First-principles data

Task: estimate the HSEsol result for tetragonal BaMn$_{2}$Sn$_{2}$ (I4/mmm, No. 139).
Answer: calculated electronic band gap 0.00 eV

Q: What does HSE06 hybrid DFT give for pyrite-type SiO$_{2}$ (Pa$\bar{3}$, No. 205)?
A: The calculated electronic band gap is 6.46 eV.
Experimentally, SiO2 (phase not stated) has a band gap of 9.0 eV (300 K).

Q: What does HSE06 hybrid DFT give for orthorhombic ScTiNb$_{2}$Si$_{2}$ (Ima2, No. 46)?
A: The calculated electronic band gap is 0.00 eV.

Q: What does HSE06 hybrid DFT give for InAl5As4P2 (P3m1)?
A: The calculated electronic band gap is 2.23 eV.

Task: estimate the HISS result for orthorhombic Y$_{5}$ScPt$_{3}$Pd$_{3}$ (Imm2, No. 44).
Answer: calculated electronic band gap 0.00 eV

Task: estimate the TPSSh result for Y3ScO6 (R-3) (+4.5% uniaxial strain along [0001], other dimensions held).
Answer: calculated electronic band gap 5.36 eV

Task: estimate the HSE06 hybrid DFT result for tetragonal Ca$_{2}$MgSi$_{2}$S$_{7}$ (P$\bar{4}$2$_{1}$m, No. 113).
Answer: calculated electronic band gap 4.15 eV

Q: What does HSE03+SOC give for cubic Cs$_{2}$NaZnF$_{6}$ (Fm$\bar{3}$m, No. 225) (+1% biaxial strain in the (111) plane)?
A: The calculated electronic band gap is 0.00 eV.

Task: estimate the HSE06 hybrid DFT result for monoclinic Ca$_{2}$ZnSb$_{2}$ (C2/m, No. 12) (+1% biaxial strain in the (010) plane).
Answer: calculated electronic band gap 0.26 eV

Q: What does MS-B86bl give for Zr3TiTe8 (R-3m) (at 1 GPa)?
A: The calculated electronic band gap is 0.00 eV.

Q: What does DFT-LDA give for triclinic C$_{18}$H$_{10}$Cl$_{2}$ (P$\bar{1}$, No. 2) (at 2 GPa)?
A: The calculated electronic band gap is 0.97 eV.

Task: estimate the DFT (PBEsol) result for Zn2GeAs3 (Cm) (on the lattice of Zn2SnAs3) (remark: doubtful: it relaxed to a cell whose proportions differ from the given one's by over 8%).
Answer: calculated electronic band gap 0.00 eV